Simulation summary

- TaMoCN (No. 44): r2SCAN a-axis lattice constant 2.875 Å, lattice constant b 2.889 Å, c lattice constant 10.20 Å, ρ 11.87 g cm⁻³, mean nearest-neighbour distance 2.201 Å
- YZrN2 (No. 123): r2SCAN+D3(BJ) density of electronic states g(E) within roughly 0.2 eV on either side of the Fermi level 0.213 states/eV per atom, ⟨vF⟩ 9.055 10⁵ m/s, direction-averaged Drude plasma frequency 6.266 eV, unscreened plasma energy in the basal plane 6.290 eV, intraband plasma energy for polarisation parallel to the c axis 6.216 eV, direction-averaged ρλ 12.22 10⁻¹⁶ Ω m²
- Ga4AlAs3Sb2 (No. 160), under biaxial strain of +2.4% in the (10-10) plane: PBEsol ΔE vs. the undeformed cell 9.984 meV atom⁻¹, average in-plane stress (tensile positive) 2.700 GPa
- ZnTl2 (No. 140), at the lattice parameters of ZnIn2: HSE06 computed bandgap 0.0 eV